[GGA-PBE] Na2CaPbO4 (P2/c), species: O2, start: crystal: mass loss as O2 in the first decomposition step = 4.5 %
[r²SCAN+U] LiCrO2 (Fd-3m): mass per unit volume = 4.34 g/cm3, energy relative to competing phases = -138 meV per atom